Simulation summary

At the r2SCAN+rVV10 level, an isolated Mn atom adsorbed at the B-type ledge of Au(111) (triangular microfacet geometry) (remark: this method missed its lab check on metal adatoms; the adatom is metastable, as it's lower once it enters or rearranges the surface) shows an adatom adsorption energy at the lower step edge, referenced to the isolated atom (negative if bound) of -3.712 eV.
At the GGA-PBEsol level, a single Pt adatom at a close-packed step of Ag(100) (remark: the same calculation in r2SCAN+rVV10 missed its lab check on metal adatoms; the adatom is metastable, as it's lower once it enters or rearranges the surface) shows an adatom adsorption energy at the lower step edge, referenced to the isolated atom (negative if bound) of -5.316 eV.
According to r2SCAN+rVV10, a single W adatom at an A step (with a square microfacet) of Os(0001) (remark: this method missed its lab check on metal adatoms) has an adatom adsorption energy at the lower step edge, referenced to the isolated atom (negative if bound) of -8.438 eV.
At the RPBE level, an isolated Au atom adsorbed at the B-type ledge of Mg(0001) (triangular microfacet geometry) (remark: the same calculation in r2SCAN+rVV10 missed its lab check on metal adatoms; the adatom is metastable, as it's lower once it enters or rearranges the surface) shows an adatom adsorption energy at the lower step edge, referenced to the isolated atom (negative if bound) of -3.510 eV.
At the GGA-PBEsol level, a single Nb adatom at a B step (with a triangular microfacet) of Pt(111) (remark: the same calculation in r2SCAN+rVV10 missed its lab check on metal adatoms; the adatom is metastable, as it's lower once it enters or rearranges the surface) shows an adatom adsorption energy at the lower step edge, referenced to the isolated atom (negative if bound) of -8.810 eV.
At the RPBE level, a single Co adatom at an A step (with a square microfacet) of Ru(0001) (remark: the same calculation in r2SCAN+rVV10 missed its lab check on metal adatoms) shows an adatom adsorption energy at the lower step edge, referenced to the isolated atom (negative if bound) of -4.287 eV.
According to RPBE, an isolated In atom adsorbed at the B-type ledge of Ir(111) (triangular microfacet geometry) (remark: the same calculation in r2SCAN+rVV10 missed its lab check on metal adatoms) has an adatom adsorption energy at the lower step edge, referenced to the isolated atom (negative if bound) of -3.435 eV.
At the GGA-PBEsol level, an isolated Nb atom adsorbed at the B-type ledge of Cu(111) (triangular microfacet geometry) (remark: the same calculation in r2SCAN+rVV10 missed its lab check on metal adatoms; the adatom is metastable, as it's lower once it enters or rearranges the surface; functionals disagree on its spin) shows an adatom adsorption energy at the lower step edge, referenced to the isolated atom (negative if bound) of -5.275 eV.
According to RPBE, a single Pd adatom at a close-packed step of Nb(110) (remark: the same calculation in r2SCAN+rVV10 missed its lab check on metal adatoms; the slab's magnetism may be an artefact) has an adatom adsorption energy at the lower step edge, referenced to the isolated atom (negative if bound) of -4.329 eV.